With r²SCAN+rVV10, we obtain for tetragonal (P42/nmc) HfO2 with Al on 6.25% of the cation sites, Ce on 3.12% of the cation sites and compensating vacancies on 1.56% of the O sites (stress-free, one quasi-random Hf29Al2CeO63 cell) (remark: the tetragonal cell is distorted, and is tetragonal only on average) a mean Born effective charge of Al of 3.10 e, a mean Born effective charge of Hf of 5.19 e, a mean Born effective charge of Ce of 5.31 e and a mean Born effective charge of O of -2.57 e.

With B2GP-PLYP-D3(BJ)//ωB97X-D3(BJ), we obtain for gaseous PF2Br (name: bromodifluorophosphine) a vertical ionization energy of 10.88 eV.

Calculations on the surface reaction BHOC(CH₃)(CHC(CH₃)(O))_ads → acac_ads + BH_ads on Ni(111) (acac: acetylacetonate) with harmonic transition-state theory on r²SCAN+rVV10//rev-vdW-DF2 (remark: the same calculation in rev-vdW-DF2 missed its lab check on barriers) yield a log10 of the forward rate constant in s⁻¹ (200 °C) of 1.4, a log10 of the forward rate constant in s⁻¹ (300 °C) of 3.5, a log10 of the forward rate constant in s⁻¹ (400 °C) of 5.0 and a log10 of the backward rate constant in s⁻¹ (300 °C, per site at unit coverages) of 7.1.

Calculations on O diffusing interstitially in Si (path: the lowest for long-range travel, charge 0) with DFT-HSE06 (remark: the same calculation in r2SCAN missed its lab check) yield a lowest principal value of the saddle's elastic dipole less the ground state's orientation average (positive if it expands the crystal) of -9.3 eV, a middle principal value of the saddle's elastic dipole less the ground state's orientation average (positive if it expands the crystal) of -3.7 eV and a highest principal value of the saddle's elastic dipole less the ground state's orientation average (positive if it expands the crystal) of -0.8 eV.

With r²SCAN+rVV10, we obtain for Pca2₁ Hf₀.₅Zr₀.₅O₂ with 3.12% Sr on cation sites, compensated by vacancies on 1.56% of O sites (unstressed, one Zr₁₆Hf₁₅SrO₆₃ special quasi-random structure, single-domain, long axis labelled 1, positive 3 along the polarization relative to the fluorite parent phase) a clamped-ion piezoelectric constant e33 of 0.59 C/m², an internal-strain part of the piezoelectric constant e33 of -2.08 C/m² and a clamped-ion elastic constant C33 of 426 GPa.

With r²SCAN+rVV10, we obtain for the etch step (*O)SiF3 + H2O(g) → *OH + SiF3(OH)(g) (H2O breaking the last Si-O back bond; once the site has reacted with 2 HF) on α-cristobalite SiO₂(101) surface with a coverage of 4.9 F/nm² (lateral cell size: 1.63 nm²) a length of the new O-H bond in the product of 0.96 Å.

With LDA on r²SCAN+rVV10 geometries, we obtain for yttrium replacing hafnium paired with a vacancy of oxygen at the 180-degree domain wall on (100) in polar orthorhombic (Pca21) Hf₀.₅Zr₀.₅O₂ (tetragonal pattern preserved, polar layers aligned, layered cation ordering along c, charge state +1, defect at (0, 0, 0) and (0.25, -0.25, -0.25) in the nonpolar parent cell, 3-fold coordinated O site, one defect per 51 Å² of wall area) (remark: not checked against measurements; the wall slides freely from some places; the fixed cell favours places midway through a step; the wall is held partway through a step, so it depends on the defects' spacing; uncorrected for its images' field, which can attract the wall) a binding energy to the wall (positive if they attract) of 0.584 eV.

With r²SCAN on r²SCAN+rVV10 geometries, we obtain for a C atom (in C10H9Ru; bonded to 2 C and Ru, and to 3 Ru of the surface) of the adsorbed product of the step RuCp2 → C10H9Ru* + H* (RuCp2 dissociates at a C-H bond of a ring) on clean Ru(0001) surface (θ = 0.99 nm⁻²) (remark: the product may have lower forms) a Bader charge of C (ground state) of -0.35 e, a Bader charge of C (with the core hole, counting its charge) of -1.02 e and an adsorbate's gain of Bader electrons with the core hole (which overstates the charge transfer) of 0.81.

Calculations on an O atom (bonded to 1 In, 1 Ga and 1 Zn; 3.20 Å from the defect) at an O vacancy (charge +2; the missing O was bonded to 1 In, 1 Ga and 1 Zn; nearest metals In at 2.5 Å, Zn at 2.7 Å, Ga at 2.8 Å, Zn at 3.0 Å and In at 3.1 Å) in amorphous InGaZnO4 of low density (5.24 g/cm³) with LAK on r²SCAN geometries (remark: such values missed their lab check; a learned potential made the glass) yield a quadrupole coupling C_Q of ¹⁷O of 4.98 MHz.

With r²SCAN+rVV10, we obtain for one NO molecule in amorphous SiN:H containing 20 at.% hydrogen (modeled as Si₄₄N₆₂H₂₆) (diffusion bottleneck in a single cell, its center 0.99 Å from the closest atom of the guest-free glass, closest contact d(N–Si) = 1.99 Å) (remark: not checked against measurements; the glass is a bond-switching model; the search can miss sites where the gas takes an electron or reacts; for the intact gas, which may also react with the glass; the gas reacts beyond the saddle; the gas is partly an ion, which semilocal DFT favours; some of the gas's spin passes to the glass) a barrier to permeation (highest point of the easiest path through the glass, relative to the free gas) of 3.84 eV, a barrier to diffusion (highest point of the easiest path through the glass, relative to the lowest site) of 3.91 eV and a zero-point correction to the barrier to permeation of 0.07 eV.

With rev-vdW-DF2, we obtain for CH₃C(O)CHCCH₂(a) → CH₃C(O)CHCCH(a) + H(a) on the Mo(321) facet (remark: this method missed its lab check) an activation barrier from the adsorbed reactant of 0.42 eV and an energy of the transition state relative to the gas-phase reactant of -4.24 eV.

Calculations on the reaction SiCl2SiCl3* → SiCl3* + SiCl2* on Si-terminated tetragonal MoSi2(112) precovered with 7.3 N per nm² (1.24 nm² cell) with r²SCAN+rVV10//rev-vdW-DF2 (remark: the same calculation in rev-vdW-DF2 missed its lab check on clean surfaces' barriers; the surface itself rearranges; the layer rearranges into a lower form than its reference; the layer has a lower arrangement that the search missed; may include a further rebuilding of the surface; a lower path, on which other bonds change too, may exist) yield a reverse activation barrier from the separately adsorbed products of 1.37 eV.

Calculations on the Σ19 (116)[1-10] STGB in fcc Al with RPBE (remark: the same calculation in r2SCAN missed its lab check; a lower structure may exist) yield a grain boundary energy of 0.454 J/m².

With r²SCAN+rVV10, we obtain for wurtzite Al0.83Sc0.17N with Ga on 16.7% of the cation sites (stress-free, one quasi-random Al32Sc8Ga8N48 cell, uniform polarization reversal through the layered hexagonal structure) a spontaneous polarization (half the charge switched along c) of 124.9 μC/cm², a mean travel of the anions relative to the cations of 1.161 Å and an effective charge of an anion over its travel of -2.98 e.

Calculations on S on As's site in zinc-blende InAs (F-43m) (charge +1) with DFT-r2SCAN (remark: the host's gap nearly or wholly closes in this functional) yield an on-site force constant of S (in any direction) of 5.7 eV/Å².

With ωB97M-V/SMD//B3LYP-D4 with no outer waters, we obtain for Ga(C₂H₄NO₂)(H₂O)₄²⁺ (aq) (octahedral, singlet, ligand bound by 1 amine N and 1 carboxyl O; ligand, in any protonation state: glycinate) an intrinsic atomic orbital charge on Ga of 1.37 e, an intrinsic atomic orbital charge on the glycinate ligand of -0.34 e, a mean intrinsic atomic orbital charge per water ligand of 0.24 e and an intrinsic atomic orbital charge on the most positive H of 0.456 e.

With r²SCAN + transition-state theory, we obtain for interstitial H in amorphous Ga-Zn oxide (Ga:Zn = 1:1) (162-atom sample no. 6) (remark: a learned potential made the glass; not checked against measurements) a ratio of the proton's diffusivity to the deuteron's (at 100 °C) of 3.0, a ratio of the proton's diffusivity to the deuteron's (at 200 °C) of 2.3, a ratio of the proton's diffusivity to the deuteron's (at 300 °C) of 1.9 and a ratio of the proton's diffusivity to the deuteron's (at 400 °C) of 1.7.

Calculations on CH₂NH₂_ads → CHNH₂_ads + H_ads on silicon-terminated tetragonal WSi₂(112) with RPBE//rev-vdW-DF2 (remark: the barrier may be too low, as DFT didn't follow the whole path) yield an activation barrier from the adsorbed reactant of 1.23 eV.

Calculations on thermal ALD of Rh on Rh(111) using RhCl₃ and HCHO (doses: 10 Pa for 2 s then 100 Pa for 10 s, with 5 s purges) with a mean-field microkinetic model on rev-vdW-DF2 (worse than guessing on published processes) (remark: this model missed its lab check; the film may be impure; near this end, growth may be false, as a reactant would probably just condense) yield a lowest temperature of the ALD window (scanned from 50 to 400 °C) of 175 °C and a highest temperature of the ALD window (scanned from 50 to 400 °C) of 275 °C.

With LAK on r²SCAN geometries, we obtain for an O atom (bonded to 2 In and 1 Ga; 3.59 Å from the defect) at interstitial H (charge -1; as a hydroxyl; nearest metals Ga at 2.3 Å, In at 2.4 Å, In at 2.6 Å, Zn at 2.7 Å and In at 2.7 Å) in amorphous In-Ga-Zn oxide (In:Ga:Zn = 4:1:1) (remark: such values missed their lab check; a learned potential made the glass; metals trap two of the electrons, and in HSE06 such forms are almost never as stable as charge +1) a quadrupole coupling C_Q of ¹⁷O of 5.16 MHz.

Calculations on a vacancy of P beside a vacancy of P across the layer in free-standing monolayer phosphorene with DFT-HSE06 (remark: such sites, shapes and spins missed their lab check) yield a net spin moment (charge 0) of 0.0 μB and a net spin moment (charge -1) of 1 μB.

With ωB97X-D3(BJ), we obtain for gaseous TaMe2⁺ (triplet, cation of: dimethyltantalum) a Hirshfeld charge on the Ta atom of 0.94 e, a Hirshfeld charge on each methyl ligand of 0.03 e, a Hirshfeld spin population on the Ta atom of 1.91 and a Hirshfeld spin population on each methyl ligand of 0.04.

With ωB97X-D3(BJ), we obtain for the transition state of the gas-phase ligand exchange MoO2Br2 + SiH2Cl2 → MoH(O)2Br + SiHBrCl2 (singlet path) a Si-Br distance (forming bond) of 2.50 Å and a Si-Br Mayer bond order (forming bond) of 0.62.

With CCSD(T)//ωB97X-D3(BJ), we obtain for gaseous MeCp (name: methylcyclopentadienyl radical) (remark: a ground state's spin is unsure) an adiabatic ionization energy of 8.08 eV.

Calculations on the (V_O + Si_Al) complex in alpha-Al₂O₃ (-2 charge state, S = 1/2, symmetry close to C1) with DFT-HSE06 yield a net spin on all the Al atoms of 0.11 electrons, a net spin on all the O atoms of 0.30 electrons and a net spin on all the Si atoms of 0.58 electrons.

Calculations on O vacancy with added S near the amorphous HfO₂/amorphous InGa₃Zn₂O₈ interface (0.2 angstroms inside the HfO₂ (amorphous) from interface 1) with TASK (remark: one site in one model; a metastable level in HSE06; includes a wider rearrangement of the stack; its depth differs with its charge; the same calculation in HSE06 missed its lab check) yield a transition level above valence band of amorphous InGa3Zn2O8 (+3/+2) of 1.01 eV.

Calculations on rutile-structured TiO₂ ((110) film at +2% biaxial strain, space group Ima2, the ideal rutile cell's axes a ≤ b) with r²SCAN+rVV10 (remark: not checked against measurements) yield a lattice constant a of 4.607 Å, a lattice constant b of 4.607 Å, a lattice constant c of 3.010 Å, a volume per formula unit of 31.93 Å³ and a largest deviation of a cell angle from 90° of 1.7 degrees.

Calculations on Cu4 Ge4 Y3 (Immm) (structure optimized with r2SCAN, axes chosen so that c > b > a) with DFT-r2SCAN yield a ballistic conductance per area (across the (001) plane) of 0.184 ×10¹⁵ S/m², a ballistic conductance per area (across the (100) plane) of 0.292 ×10¹⁵ S/m², a ballistic conductance per area (across the (010) plane) of 0.219 ×10¹⁵ S/m², a ballistic conductance per area (across the (110) plane) of 0.289 ×10¹⁵ S/m², a ballistic conductance per area (across the (101) plane) of 0.289 ×10¹⁵ S/m² and a ballistic conductance per area (across the (011) plane) of 0.223 ×10¹⁵ S/m².

With r²SCAN+rVV10, we obtain for a top Ga atom (originally bonded to 5 F) carrying 3 CH3 (the surface has 3 F fewer) on five-coordinate site of GaF₃(01-12) (in-plane supercell area: 2.01 nm2) (remark: a state may be metastable) a Bader charge of the Ga atom of 1.45 e, a total Bader charge of the ligands of -0.96 e, an outward displacement of the Ga atom of 2.92 Å, a length of the Ga atom's shortest bond to the surface of 1.97 Å and a number of the Ga atom's remaining bonds to the surface of 1.

Calculations on cleavage along a (10-10) plane decorated with He interstitials in Al1 N1 (P6₃mc) (hexagonal wurtzite, helium sheet concentration 1.62 atoms per nm² or 1 for every 4 primitive 2D cells, uncharged cell, split between atomic planes spaced 1.79 Å, each surface exposing both Al and N) with DFT-r2SCAN (remark: on a k-mesh that may miss the band edges) yield a theoretical band gap (at a rigid opening of 0.25 Å) of 4.65 eV, a theoretical band gap (at a rigid opening of 0.45 Å) of 4.36 eV, a theoretical band gap (at a rigid opening of 0.65 Å) of 3.99 eV, a theoretical band gap (at a rigid opening of 0.9 Å) of 3.45 eV, a theoretical band gap (at a rigid opening of 1.4 Å) of 2.47 eV and a theoretical band gap (at a rigid opening of 2.2 Å) of 1.77 eV.

Calculations on the gas-phase electron-impact dissociative ionization MoBr + e⁻ → Br⁺ + Mo + 2e⁻ with CCSD(T)//ωB97X-D3(BJ) (remark: not checked against measurements; includes a large, rough spin-orbit shift) yield a thermochemical threshold energy at 0 K of 14.83 eV.

With r²SCAN+rVV10, we obtain for MgCp2 adsorbed on TiN(111), with a full layer of O in the places of the next N, and H on one O in three (coverage 1.08 per nm², intact) (remark: an idealized termination) a deformation energy of the surface of 0.01 eV, a deformation energy of the adsorbate of 0.02 eV, an interaction energy of the deformed adsorbate and surface of -0.76 eV and a nonlocal dispersion term of the adsorption energy of -0.47 eV.